First-principles data

Ir3Rh2NiW2 (Amm2) was studied in r²SCAN, where its crystallographic density Dx equals 18.02 g/cc, its energy above the lowest-energy combination of other phases equals 31 meV/atom, its cohesive energy equals 6.88 eV per atom and its DOS at EF equals 0.63 per eV per atom.
Within r²SCAN, V7Ag8PoF48 (C2/m) is found to have a crystallographic density Dx of 3.97 g/cc, an energy above the lowest-energy combination of other phases of 20 meV/atom and a cohesive energy of 4.03 eV per atom.
MgYO (Cmce) was studied in r²SCAN, where its crystallographic density Dx equals 3.41 g/cc, its energy above the lowest-energy combination of other phases equals 66 meV/atom, its cohesive energy equals 5.02 eV per atom and its DOS at EF equals 0.17 per eV per atom.
Bi2NbSc (Pmma) was studied in r2SCAN+rVV10, where its crystallographic density Dx equals 8.92 g/cc, its cohesive energy equals 4.28 eV per atom and its DOS at EF equals 0.38 per eV per atom.